compound, symmetry, theory, ε_s
Zr2SrO5, "Pnma, orthorhombic", r2SCANh, 16.9